Computed values

Si(001)-(2×1):Cl, reaction SiH3(g) + Cl* → SiH3Cl(g) (abstraction by a radical) at a surface Ge atom next to Ge, periodic surface cell, 2.36 nm² by transition-state theory on RPBE//r2SCAN+rVV10 (remark: r2SCAN+rVV10 missed its lab check on barriers; a barrierless path may exist) => common logarithm of the barrier-crossing frequency per free site, in s⁻¹, from the gas at 1 Torr and 400 °C 2.8, common logarithm of the barrier-crossing frequency per free site, in s⁻¹, from the gas at 1 Torr and 600 °C 3.1, common logarithm of the barrier-crossing frequency per free site, in s⁻¹, from the gas at 1 Torr and 800 °C 3.4, common logarithm of the barrier-crossing frequency per free site, in s⁻¹, from the gas at 1 Torr and 1000 °C 3.6
gaseous CH3CH2C(O)CHCHCCH by PBE0-D3(BJ) => shortest C-H bond length 1.060 Å, longest carbon-hydrogen bond length 1.10 Å, nearest-neighbour C–C distance 1.200 Å, largest C-C bond distance 1.51 Å, R(C-O) 1.21 Å
a-InGaZnO₄ at a low density of 5.53 g/cm³, O atom (bonded to 1 In and 2 Ga at 1.86 to 2.16 Å), no defects, quench #8 by r²SCAN (remark: such values missed their lab check; a learned potential made the glass) => nuclear quadrupole coupling constant C_Q of ¹⁷O 4.36 MHz, quadrupole asymmetry parameter η 0.69
Cu₂O(100) with a bridging OH density of 5.6 nm⁻², as a model of the native oxide on Cu, reaction [C2H3O2]* + Ru(tmm)(CO)3 → [C2H3O2]Ru(tmm)(CO)2* + CO (Ru(tmm)(CO)3 = tricarbonyl(trimethylenemethane)ruthenium) at a full inhibitor layer of acetic acid (bound by AcOH + OH* → C2H3O2* + H2O; 5.6 per nm²), less one molecule per cell,, simulation cell cross-section 1.43 nm² by r2SCAN+rVV10 (remark: not checked against measurements; an unconfirmed saddle) => TS energy relative to separated reactants 1.34 eV, barrier height measured from the adsorbed state 2.05 eV
polar o-ZrO₂ with 3.12% of the cations replaced by Ba and 1.56% of the O sites left vacant as compensation, (111)-oriented film at +1% biaxial strain, single Zr₃₁BaO₆₃ special quasirandom structure by LDA (remark: not checked against measurements) => a-axis lattice constant 5.254 Å, unit-cell parameter b 5.038 Å, cell parameter c 5.069 Å
reaction Ru(PhEt)(chd)* → Ru(PhEt)* + chd* on Ru(0001) precovered with 7.5 NH per nm², 1.59 nm² cell, PhEt: ethylbenzene, chd: 1,3-cyclohexadiene by optB88-vdW//rev-vdW-DF2 (remark: the same calculation in rev-vdW-DF2 missed its lab check on clean surfaces' barriers; the clean surface's value is doubtful; DFT didn't follow the whole path; it binds differently on the clean surface) => change in transition-state energy from the clean surface, with both energies relative to the gas 1.01 eV
diffusion of the pair of substitutional Ge and a vacancy on Si sites along the Σ5 (310)[001] symmetric tilt grain boundary in diamond-cubic Si, charge 0 by r²SCAN (remark: not checked against measurements; not relaxed in its magnetic state) => defect segregation energy E_seg, referenced to the same defect in bulk silicon (negative if bound) -1.66 eV
free-standing ZrO₂ slab (parent phase: monoclinic P21/c, orientation: (011), cation layers: 8), O adatoms bound as peroxide, 1 per 38 Å² on each surface by r2SCAN+rVV10 (remark: not checked against measurements) => cation layer 1–2 spacing change vs. bulk (layer 1 at surface, avg. of both sides) -9.6 %, cation layer 2–3 spacing change vs. bulk (layer 1 at surface, avg. of both sides) 2.1 %, cation layer 3–4 spacing change vs. bulk (layer 1 at surface, avg. of both sides) -0.5 %, cation layer 4–5 spacing change vs. bulk (layer 1 at surface, avg. of both sides) 0.3 %
β-Si₃N₄(0001) with surface group densities of 6.0 nm⁻² (OH) and 6.0 nm⁻² (NH), H2 adsorbed on a full inhibitor layer of bis(dimethylamino)dimethylsilane (bound by SiMe2(NMe2)2 + H* → SiC4H12N* + C2H7N; 2.0 per nm²), A = 1.50 nm², P = 10 Pa by transition-state theory on optB88-vdW//r2SCAN+rVV10 (remark: r2SCAN+rVV10 missed its lab check on layers' densities and losses; the slab has a lower form) => log10 of the equilibrium fractional coverage of the molecular (non-dissociated) precursor state at 250 °C, ignoring its reactions -6.0
interstitial hydrogen just below the Co/Si-terminated (110) surface of CoSi₂, areal hydrogen concentration 1.2 nm⁻², lowest-energy configuration with the atom in the first 2.15 Å below the surface by rev-vdW-DF2 => height h of H above the top atoms of the bare surface -0.96 Å, H–Co NN distance 1.49 Å, H–Si NN distance 1.93 Å, Bader charge of the hydrogen atom -0.27 e
H-covered Ge(001)-2×1, reaction H* + H* → H2(g) (recombinative desorption) at the two atoms of one dimer (Ge-H and Sn-H), 2.56 nm² cell by RPBE//r2SCAN+rVV10 (remark: not checked against measurements; the surface rearranged as it relaxed) => reaction energy to the separated products 0.49 eV, reaction energy with products still adsorbed 0.52 eV, energy needed to release the adsorbed product into the gas phase -0.03 eV
gas-phase dissociation GaMe2(NC4H8) → GaMe(NC4H8) + CH3, ligand: pyrrolidino by ωB97M-V//ωB97X-D3(BJ) (remark: not checked against measurements) => BDE at 0 K 3.31 eV
monoclinic HfO2 (space group P21/c), Y on Hf's site next to a vacancy of O, charge 0, spin 1/2, on the O site with 3 Hf at a mean 2.08 Å, about C1 symmetry, nucleus: Y with 6 O at 2.14 to 2.29 Å, part of the defect, 4.03 Å from the atom with the most spin by PBEsol on HSE06 geometries (remark: hardly checked against measurements for such a metal; the isotropic part lacks core polarization) => ⁸⁹Y isotropic hyperfine coupling constant -48.8 MHz, anisotropic ⁸⁹Y hyperfine parameter b (A∥ = a + 2b) -4.59 MHz
clean (100) surface of TiN, ZrCl4 adsorbed, simulation cell cross-section 1.16 nm² by r2SCAN+rVV10 (remark: not checked against measurements) => energy of molecular adsorption, with negative values meaning bound -3.87 eV
methylated amorphous SiO2 (a model of SiOCH), with 2.8 Si-CH3 and 1.4 OH per nm², reaction O-H* + Ru(EtCp)(dmpd) → O-Ru(EtCp)* + Hdmpd (Ru(EtCp)(dmpd) = (2,4-dimethylpentadienyl)(ethylcyclopentadienyl)ruthenium) at a full inhibitor layer of butylphosphonic acid (bound by BuPO3H2 + OH* → PC4H10O3* + H2O; 0.7 per nm²), 1.45 nm² cell, gas at 10 Pa by transition-state theory on optB88-vdW//r2SCAN+rVV10 (remark: not checked against measurements; from a constrained structure, not a true saddle; one patch of a glass that a learned potential made; the slab may have a lower form; the top may be a constrained point on the way into the layer; with estimated vibrations) => base-10 logarithm of the unimolecular rate constant from the adsorbed state in s⁻¹ at 250 °C -6.6
tetragonal (P42/nmc) ZrO2 with N on 1.56% of the anion sites and F on 1.56% of the anion sites, supercell of Zr₃₂O₆₂NF, σ_ij = 0 for all components by HSE (remark: not checked against measurements) => theoretical bandgap energy (counting any defect levels) 5.2 eV